Calculated properties

Crystal  Space group  System  Theory  Remark  Result
amorphous Al2O3 with 7.2 OH/nm²  -  reaction [C2H3O2]* + Mo(C6H6)2 → [C2H3O2]Mo(C6H6)* + C6H6 at a full inhibitor layer of acetic acid (bound by AcOH + OH* → C2H3O2* + H2O; 5.4 per nm²), 1.11 nm² supercell, gas pressure 10 Pa  transition-state theory on optB88-vdW//r2SCAN+rVV10  not checked against measurements; a structure isn't fully relaxed; from a constrained structure, not a true saddle; one patch of a glass that a learned potential made; the reference layer relaxed to a lower form; the slab has a lower form; with estimated vibrations  log10 of the reactive sticking probability at 250 °C -11.4
hydroxylated hexagonal La2O3(0001), with 10.0 OH per nm²  -  C atom (in C3H9Si; bonded to 3 H and Si; one of 3 alike) of the adsorbed product of the step O-H* + SiMe3(NMe2) → O-SiMe3* + HNMe2, coverage 0.83 per nm²  r2SCAN on r2SCAN+rVV10 geometries  one of several forms of this termination; the surface is metastable, as it has a lower form; the product may have lower forms  Bader atomic charge q(C) in the electronic ground state -0.72 e; initial-state C 1s CLS range over like atoms (max − min) 0.24 eV
F segregated to the coincidence interface between Rh(111) and TiN(001)  -  solute coverage 1 atom per 1.00 nm², 16:11 coincidence cell, 4.3° rotation, TiN strained 2.4% and -0.8%  DFT-PBEsol  the same calculation in r2SCAN missed its lab check; an idealized interface, with no sites tried inside the TiN  Δ(2γ_int) per solute atom in the Rice-Wang model, solute on the TiN fracture surface (negative = embrittling) -2.92 eV
SiOCH, modeled as methylated amorphous SiO2 with 2.8 Si-CH3 and 1.4 OH per nm²  -  (benzene)(1,3-cyclohexadiene)ruthenium adsorbed on a full inhibitor layer of (dimethylamino)trimethylsilane (bound by SiMe3(NMe2) + H* → SiC3H9* + C2H7N; 0.7 per nm²), 1.45 nm² supercell, gas pressure 10 Pa  transition-state theory on rev-vdW-DF2//r2SCAN+rVV10  not checked against measurements; one patch of a glass that a learned potential made; the slab may have a lower form; with estimated vibrations  base-10 logarithm of the equilibrium fractional coverage of the intact adsorbate at 250 °C, without reactions -9.3
polar orthorhombic (Pca21) HfO2 with Sr on 9.38% of the cation sites and compensating vacancies on 4.69% of the O sites  -  stress-free, one quasi-random Hf29Sr3O61 cell, single domain, axis 1 the long one and 3 along the polarization as counted from fluorite  r2SCAN+rVV10  not checked against measurements; the polar phase is strongly distorted; uncertain, as one strain is very soft  piezoelectric charge coefficient (d31) 4.5 pm/V; piezoelectric charge coefficient (d32) -2.5 pm/V; piezoelectric charge coefficient (d15) 7.6 pm/V; piezoelectric charge coefficient (d24) 12.5 pm/V
Al(N(CH3)2)3* + ScI3* → Al(N(CH3)2)3I* + ScI2* on the Al/Sc-terminated Al3Sc(111) surface  -  -  rev-vdW-DF2  -  breaking Sc-I bond distance at the TS 4.82 Å; Al···I distance in the TS geometry (bond making) 3.04 Å; rigid-slab imaginary frequency at the first-order saddle point, given as a positive number 31 cm⁻¹; net atomic Bader charges summed over the adsorbate in the transition state -0.92 e; ZPE correction to E_a,fwd 0.03 eV
Cl substituting for Al at the RuAl(110)/Ti-terminated TiN(111) coincidence interface  -  solute at an Al site, 1.5 Å from the interface plane, 1.64 nm² of interface per solute atom, matching 13:21 surface unit cells, rotated 11.3°, TiN at 1.7% and -1.2% strain  DFT-r2SCAN  not checked against measurements; an idealized interface, with no sites tried inside the TiN  energy of the segregated solute minus that of the solute on a substitutional site in bulk RuAl -1.50 eV
AlN (wurtzite), Be content 16.7% and Ge content 16.7% of cation sites  -  stress-free, Al32Be8Ge8N48 SQS supercell, one configuration  DFT-HSE06  not checked against measurements  cell length a 3.066 Å; lattice parameter c 4.928 Å
Te_ad on free-standing ML 2H-MoTe2  -  -  r2SCAN+rVV10  -  stable defect charge q (E_F = midgap) 0.00 e
clean (100) face of TiN versus amorphous Si3N4 carrying 4.3 NH2 and 4.3 NH groups per square nanometer  -  initial uptake of bis(ethylcyclopentadienyl)ruthenium after the inhibitor N,N-dimethylaniline (100 Pa; a full layer wherever it stays), precursor pressure of 10 Pa  transition-state theory on optB88-vdW//r2SCAN+rVV10 (no better than guessing on published processes)  r2SCAN+rVV10 missed its lab check on sticking probabilities; first steps on ideal surfaces, not a film's selectivity; one patch of a glass that a learned potential made; the limits are for a further step that takes 1 s or no time; the slab has a lower form; this approach missed its lab check on selectivity  lower limit of log10(uptake rate on TiN(100) / uptake rate on Si3N4) at 150 °C 14.2; lower limit of log10(uptake rate on TiN(100) / uptake rate on Si3N4) at 250 °C 11.6; lower limit of log10(uptake rate on TiN(100) / uptake rate on Si3N4) at 350 °C 9.8; upper estimate of the log10 relative uptake rate, TiN (100) versus Si3N4, at 150 °C 17.1; upper estimate of the log10 relative uptake rate, TiN (100) versus Si3N4, at 250 °C 13.9; upper estimate of the log10 relative uptake rate, TiN (100) versus Si3N4, at 350 °C 11.8
single Ir adatom at a B-type step on Ir(111) with 50% Ag in the edge row, at every other site  -  -  transition-state theory on RPBE with r2SCAN+rVV10's prefactor  the same calculation in r2SCAN+rVV10 missed its lab check on barriers; the adatom is metastable, as it's lower once it enters or rearranges the surface; the added element's arrangement is assumed; the prefactor is assumed, and may be tenfold off  step-down rate per path via exchange with a step-edge atom at 25 °C 1200 s⁻¹; step-down rate per path via exchange with a step-edge atom at 100 °C 87000 s⁻¹; step-down rate per path via exchange with a step-edge atom at 250 °C 1.2e+07 s⁻¹; step-down rate per path via exchange with a step-edge atom at 400 °C 1.8e+08 s⁻¹
clean m-ZrO2(-111)  -  surface O atom (bonded to O and 3 Zr; 2.4 Å below the adsorbate-free surface's top heavy atom) beside reacted XeF2 (split into Xe (on Zr) and 2 × F (on Zr)), θ = 0.75 nm⁻²  r2SCAN+rVV10  other products may be lower  O-O bond distance 1.46 Å; shortest O–Zr bond length 2.19 Å; largest bonded O–Zr distance 2.64 Å
interstitial hydrogen near the interface between amorphous Al2O3 and the underlying amorphous In3GaZn2O8  -  0.5 Å inside a-In3GaZn2O8 from interface 1, coordinated by 1 O (q = +1) or by 1 Ga and 1 Zn (q = -1)  DFT-HSE06  one site in one model; this method missed its lab check  disproportionation energy U_eff for 2 D^q → D^(q+1) + D^(q−1), q = 0 -3.77 eV
Ta_4 on clean Si(100)-p(2×2) with buckled dimers  -  lowest-energy geometry found, no chemical reaction with the support  rev-vdW-DF2  the same calculation in r2SCAN+rVV10 missed its lab check; an atom lies within the surface; the flat form isn't level  E_f/atom, referenced to the bulk metal 1.06 eV; cohesive energy per atom of the adsorbed cluster, including its bonding to the surface, vs. free atoms (positive = bound) 7.20 eV
low-density a-InGaZnO4 model with ρ = 5.24 g·cm⁻³  -  O atom (neighbours Ga at 1.83 Å (which has 4 O), Ga at 1.86 Å (3 O), In at 2.22 Å (6 O); 3.11 Å from the defect) at an O vacancy (charge +1; the missing O was bonded to 2 In and 1 Ga; nearest metals In at 2.4 Å, In at 2.5 Å, Ga at 3.1 Å, Ga at 3.1 Å and In at 3.5 Å)  LAK on r2SCAN geometries  not checked against measurements; a learned potential made the glass; this form is never the stable one in HSE06  isotropic hyperfine interaction constant of the ¹⁷O nucleus -56.4 MHz; principal value of A(¹⁷O) with the smallest magnitude -45.6 MHz; principal ¹⁷O hyperfine coupling constant of intermediate magnitude -45.8 MHz; largest-magnitude ¹⁷O A-tensor principal component -77.7 MHz
LaPdTl  P-62m  r2SCAN structure  r2SCAN + Boltzmann transport with a constant relaxation time  this method missed its lab check on Hall coefficients for a constant mean free path; so anisotropic that a polycrystal's value can lie far from the mean  ordinary Hall effect (OHE) coefficient in a weak a-axis magnetic field at 295 K (negative for electrons) 3.07 ×10⁻¹⁰ m³/C; weak-field ordinary Hall constant at 295 K for a c-axis field (positive if hole-like) 13.8 ×10⁻¹⁰ m³/C; 295 K ordinary Hall coeff. (low field, avg. over directions, − for electrons, + for holes) 6.65 ×10⁻¹⁰ m³/C
amorphous In-Ga-Zn-O (In:Ga:Zn = 2:1:2)  -  Ga atom (bonded to 4 O; 2.65 Å from the defect) at interstitial H (charge +1; as a hydroxyl; nearest metals Ga at 2.3 Å, Zn at 2.5 Å, In at 2.5 Å, Ga at 2.6 Å and Zn at 2.9 Å)  DFT-r2SCAN  not checked against measurements; a learned potential made the glass; without the cell's charged background, about 0.2 eV higher per unit of positive charge; with the core hole its sign may differ  initial-state chemical shift of the Ga 1s binding energy from its mean in the defect-free film 0.39 eV; Ga 1s binding energy shift without final-state effects, relative to the same atom in the absence of the defect 0.05 eV
PSG with a 1:8 P:Si atomic ratio (modeled as Si32P4O74)  -  reaction P-O + HF → P-F + H-O of one molecule with one P-O bond, single representative site, bond length 1.57 Å, bond angle 132° at the leaving O, nearest neighbors 4 O for the attacked P and 1 P and 1 Si for the leaving O  r2SCAN+rVV10  this method missed its lab check on reaction energies; the glass is a bond-switching model  reaction free energy (25 °C, 1 bar of each gas) 0.39 eV; reaction free energy (400 °C, 1 bar of each gas) 0.96 eV; reaction free energy (900 °C, 1 bar of each gas) 1.69 eV
gas-phase reaction Al(C2H5)2(MeCp) → Al(C2H5)(MeCp)(CH2) + CH3  -  -  r2SCAN+rVV10//PBE0-D3(BJ)  not checked against measurements  298 K enthalpy of reaction 311.6 kJ mol⁻¹
Hf0.5Zr0.5O2 (Pca2₁)  -  (111) thin film, +3% epitaxial strain, one Hf16Zr16O64 SQS supercell, lowest unconstrained path found for ferroelectric switching of 32 f.u.  DFT (LDA)  not checked against measurements  polarisation switching barrier 22.7 meV per formula unit
gaseous Zn(dmae)⁻  -  singlet, rearranged, anion of: (2-dimethylaminoethoxo)zinc  ωB97X-D3(BJ)  -  energy of zero-point vibrations 3.868 eV
NH2/NH-terminated β-Si3N4(0001) with 6.0 NH2 nm⁻² and 6.0 NH nm⁻²  -  O atom (bonded to N of the surface; accepting 2 H bonds from N) of adsorbed atomic O, θ = 0.67 nm⁻²  PBEsol ΔSCF on r2SCAN+rVV10 geometries  its lab check passed, but had no case like this; at best metastable, as a reacted form is lower  BE(O 1s) relative to E_vac of the surface prior to adsorption (single-line experimental calibration) 534.62 eV
Pb2ZrTiO6 (lead zirconate titanate 50/50)  R3m  Sb-on-Pb substitution (Sb_Pb), Wyckoff 3a site, 9-fold coordinated by O, mean neighbour distance 2.77 Å  DFT-HSE06  this charge state isn't settled  distance between Sb and its nearest neighbor O in the -1 charge state 2.10 Å; Sb off-site displacement, q = -1 0.26 Å
Ba-doped monoclinic Hf0.5Zr0.5O2 (P21/c) with Ba on 3.12% of cation sites and charge-compensating vacancies on 1.56% of O sites  -  ε_xx = ε_yy = +1% referred to the polar phase's (111) plane, this phase's own lowest-energy orientation, one SQS realization, Zr16Hf15BaO63  r2SCAN+rVV10  -  mean Bader charge on Ba atoms 1.52 e; mean Bader charge on Hf atoms 2.71 e; mean Bader charge on Zr atoms 2.67 e; mean Bader charge on O atoms -1.35 e
interstitial H in a stack of monoclinic HfO2(010) between W(110) electrodes with 5.6 more O per nm²  -  3.3 Å inside the electrode from interface 1, 9.4×10¹³ per cm²  LAK  one site in one model; not checked against measurements  defect formation energy at the electrode Fermi level, referenced to H2 molecules 0.97 eV
gaseous RhO⁻  -  triplet, anion of: rhodium monoxide  PBE0-D3(BJ)//ωB97X-D3(BJ)  -  ΔE_el(triplet → quintet) 0.38 eV
MoOF2 on Mo(321)  -  -  rev-vdW-DF2  some starts fell apart, so it may be short-lived  shortest Mo-Mo bond length at the adsorbate/surface interface 2.47 Å; shortest interfacial F–Mo bond, adsorbate F to surface Mo 2.13 Å; shortest interfacial O–Mo bond, adsorbate O to surface Mo 2.01 Å; length of the longest Mo-F bond within the adsorbed species 2.11 Å; Mo–O bond distance in the adsorbate 1.98 Å
dissociation of an isolated GeF4(PH3) molecule into GeF3(PH3) and F⁻ upon capture of a free electron  -  -  r2SCAN-D4//ωB97X-D3(BJ)  not checked against measurements  thermochemical onset at 0 K 1.69 eV
gaseous Nb(OH)2  -  name: dihydroxoniobium  PBE0-D3(BJ)//ωB97X-D3(BJ)  the doublet is spin-contaminated, so the true gap may differ much  relative electronic energy of the doublet state (quartet = 0) 0.58 eV
the reaction Al(N(CH3)2)* + H* → Al* + HN(CH3)2* on Al-terminated Al3Ti(110)  -  -  rev-vdW-DF2  this method puts whole depositions too far uphill  reaction energy with each species adsorbed separately -0.02 eV
Ba-doped monoclinic HfO2 (P21/c) with Ba on 3.12% of cation sites and charge-compensating vacancies on 1.56% of O sites  -  stress-free, Hf31BaO63 SQS supercell, one configuration  DFT-r2SCAN  -  mean strain-clamped static permittivity, electronic plus ionic 18.0; ε_min^S (static, smallest principal value) 15.0; ε_2^S (static, ε_1^S ≤ ε_2^S ≤ ε_3^S, principal values) 19.1; highest principal component of the static clamped-strain permittivity 19.9
wurtzite zinc monoxide  -  Sn-on-Zn substitution (Sn_Zn), +2 charge state, 1 × 10²⁰ defects per cm³, at 300 K within the relaxation time approximation, excluding scattering by free carriers  r2SCAN + T-matrix and Boltzmann transport  this method missed its lab check on dopants that give free carriers; the defect's scattering is probably a little low; the change in the bonds probably reaches beyond the atoms calculated  vibrational frequency below which modes carry 50% of the phonon heat flux 1.9 THz; phonon MFP at 50% thermal conductivity accumulation 92 nm